Crystal, Space group, Theory, Result
TlCu2OsCl8, P-1, r²SCAN+U+rVV10, size of the spin moment per copper atom with spin-orbit interaction included 0.24 μB; size of the spin moment per osmium atom with spin-orbit interaction included 1.15 μB
SrPuO3, Imma, r2SCAN meta-GGA, size of the spin moment per plutonium atom with spin-orbit interaction included 3.36 μB